First-principles data

RuNiSi4 in C2/m, #12
functional: MACE-MPA-0 (machine-learned potential)
G_VRH: 41.43 GPa
Hill-averaged Young's modulus: 114.9 GPa
Hill-averaged Poisson ratio: 0.387
polycrystalline longitudinal sound velocity: 6.484 km s⁻¹
polycrystalline transverse sound velocity: 2.785 km s⁻¹
Debye temperature Θ_D from the average sound velocity: 387.9 K